Computed values

FeNiSi2 (Pmn21); MACE-MPA-0 (machine-learned potential); lowest optical phonon at the zone centre (negative if imaginary) 142.6 cm⁻¹
NiPdSi₂ (P2₁, #4); PET-OMat-S (machine-learned potential); lowest optical phonon at the zone centre (negative if imaginary) 76.53 cm⁻¹
CdHgSTe (P3m1, #156); SevenNet-l3i5 (machine-learned potential); lowest optical phonon at the zone centre (negative if imaginary) 24.60 cm⁻¹
CuSSeZn (P3m1, #156); PET-OMat-S (machine-learned potential); lowest optical phonon at the zone centre (negative if imaginary) 61.65 cm⁻¹
FeCoNi (Imm2); MACE-MPA-0 (machine-learned potential); lowest optical phonon at the zone centre (negative if imaginary) 145.0 cm⁻¹
ordered PbSe₀.₂Te₀.₈ (C2/m, #12); PBE; lowest optical phonon at the zone centre (negative if imaginary) 21.64 cm⁻¹
Al₄Ni₃ (C2/m, #12); EAM (force field); lowest optical phonon at the zone centre (negative if imaginary) 118.8 cm⁻¹
CoCu (P6₃/mmc, #194); PBE; lowest optical phonon at the zone centre (negative if imaginary) 86.00 cm⁻¹
C₂MoSi (R3m, #160); PBE; lowest optical phonon at the zone centre (negative if imaginary) 139.0 cm⁻¹
CdPbSSe (R3m, #160); LDA; lowest optical phonon at the zone centre (negative if imaginary) 64.24 cm⁻¹
HfMoN₂ (P6̄m2, #187); PBEsol; lowest optical phonon at the zone centre (negative if imaginary) 119.3 cm⁻¹
FeMnNi (I4mm, #107); MACE-MPA-0 (machine-learned potential); lowest optical phonon at the zone centre (negative if imaginary) 121.7 cm⁻¹
CIn₂Te (R3m, #160); PBE; lowest optical phonon at the zone centre (negative if imaginary) 55.67 cm⁻¹
S₂Se₂TeZn₅ (I4̄m2, #119); SevenNet-l3i5+D3(BJ) (machine-learned potential); lowest optical phonon at the zone centre (negative if imaginary) 39.83 cm⁻¹
Al₂As₄In₃Sb (R3m, #160); PBE; lowest optical phonon at the zone centre (negative if imaginary) 28.38 cm⁻¹
ordered In₀.₅Ga₀.₅Sb (P3m1, #156); PET-OMAD-S (machine-learned potential); lowest optical phonon at the zone centre (negative if imaginary) 33.99 cm⁻¹
Ge2CO2 (I-4m2); PBE+D3(BJ); lowest optical phonon at the zone centre (negative if imaginary) 167.6 cm⁻¹
ordered MgCl₁.₅Br₀.₅ (P6̄m2, #187); PBEsol; lowest optical phonon at the zone centre (negative if imaginary) 45.14 cm⁻¹
CoNiPt (Imm2, #44); SevenNet-l3i5 (machine-learned potential); lowest optical phonon at the zone centre (negative if imaginary) 133.5 cm⁻¹
ordered Cs₀.₅Rb₀.₅O (Imm2, #44); PBEsol; lowest optical phonon at the zone centre (negative if imaginary) 77.94 cm⁻¹
ordered W₀.₅Mo₀.₅Si₂ (Imma, #74); PBEsol; lowest optical phonon at the zone centre (negative if imaginary) 161.9 cm⁻¹
Al₂NiTa (I4̄m2, #119); PET-OMat-S (machine-learned potential); lowest optical phonon at the zone centre (negative if imaginary) 131.4 cm⁻¹
NiSiTa (F4̄3m, #216); PET-OMat-S (machine-learned potential); lowest optical phonon at the zone centre (negative if imaginary) 229.4 cm⁻¹
Al₄CuRu (I422, #97); MACE-MPA-0 (machine-learned potential); lowest optical phonon at the zone centre (negative if imaginary) 143.4 cm⁻¹